Within HSE06@PBE, WMo3O8 (space group Pmm2) is found to have a calculated direct band gap of 2.151 eV. SnHfO₄ (space group Cmmm, #65) was studied in HSE06@PBE, where its calculated bandgap energy equals 4.18 eV. Ga₂AlAs₃ (space group Imm2, #44) was studied in PBE0@PBE, where its calculated bandgap energy equals 2.33 eV. ZrNi₄Ag (space group F4̄3m, #216) was studied in PBEsol, where its volume per atom equals 12.8 A^3/atom. Within HSE06@PBE, BaFCl (space group P4/nmm) is found to have a calculated bandgap energy of 6.81 eV. Within PBE, Y₃ScHg₄ (space group Im3̄m, #229) is found to have a bulk modulus of 67 GPa. BaSrTi₂O₆ (space group P4/mmm, #123) was studied in SevenNet-l3i5 (machine-learned potential), where its volume per atom equals 12.7 A^3/atom. Within MACE-MPA-0 (machine-learned potential), In₂GaAlO₆ (space group Cm, #8) (shear strain of +4.5% between the [100] and [010] directions) is found to have an E_strained − E_unstrained of 2.710 meV per atom and a shear stress of 1.832 GPa. DyAlO3 (space group R-3c) was studied in PBE, where its volume per atom equals 10.4 A^3/atom. B2 MnHg was studied in PBEsol (remark: not the ground state), where its DOS near EF (about ±0.2 eV) equals 0.918 states/eV per atom, its ⟨vF⟩ equals 3.753 10⁵ m/s, its spin polarisation of the electronic states near the Fermi level equals -62.82 %, its elastic tensor component C12 equals 91.31 GPa, its elastic tensor component C44 equals 58.70 GPa and its maximum spin magnetic moment on a single atom equals 3.658 μB. Experiment gives it an ordered moment of 3.7 μB (powder, for Mn, neutron diffraction). Within PBE+U, Bi₄FeAl₇O₁₈ (space group P2, #3) is found to have an E_f of -2.71 eV/atom. Sn₂Si₄C₃Ge₃ (space group P3m1, #156) (at p = 4 GPa) was studied in rev-vdW-DF2, where its a-axis lattice constant equals 3.099 angstrom, its unit-cell parameter c equals 22.92 angstrom, its volumetric mass density equals 5.258 g/cc, its average nearest-neighbour interatomic distance equals 2.159 angstrom, its shortest C nearest-neighbour distance equals 1.853 angstrom and its maximum distance from C to its first-shell neighbors equals 1.904 angstrom. Within LDA, trirutile Li₂TiF₆ is found to have a calculated direct band gap of 4.516 eV. ZrWNbC₃ (space group P3m1, #156) was studied in revPBE, where its DOS near EF (about ±0.2 eV) equals 0.358 states/eV per atom. Zr2GeSiO8 (space group I-4) (+2.4% uniaxial strain along [110], other dimensions held) was studied in PBE, where its E_strained − E_unstrained equals 6.617 meV per atom and its longitudinal stress in uniaxial tension (+) or compression (−) equals 8.810 GPa. Within revTPSS, GeSiO₄ (space group C2/m, #12) (remark: doubtful: it includes the strain energy of another functional's geometry) is found to have an energy relative to the Pmn21 ordering of -0.674 meV per atom. In6GaSb7 (space group R3m) (+1.6% biaxial strain in the (0001) plane) was studied in PBE, where its E_strained − E_unstrained equals 4.344 meV per atom and its direction-averaged in-plane stress σip (positive for tension) equals 1.193 GPa. Within MS2, ReAg₂Cl₆ (space group R3̄, #148) is found to have a maximum spin magnetic moment on a single atom of 2.316 μB. InGa₃Sb₄ (space group P4̄m2, #115) was studied in SCAN (remark: doubtful: the cell isn't fully relaxed), where its volume per atom equals 30.1 A^3/atom. Within PBE, ScGaN₂ (space group P3m1, #156) is found to have a calculated direct band gap of 1.556 eV. Ge₃SiO₈ (space group C2/m, #12) was studied in PBEsol, where its volume per atom equals 9.0 A^3/atom. Within SevenNet-0 (machine-learned potential), TaNbN (space group P4/nmm, #129) is found to have a wavenumber of the lowest-lying optical phonon at the Brillouin zone centre (negative if imaginary) of 51.45 cm^-1. α-CsPbI3 (space group Pm-3m) was studied in PBE, where its calculated bandgap energy equals 1.28 eV. Mg2ZnO3 (space group I4/mmm) (+1.6% uniaxial strain along [100]) was studied in SevenNet-0 (machine-learned potential), where its volume per atom equals 9.9 A^3/atom.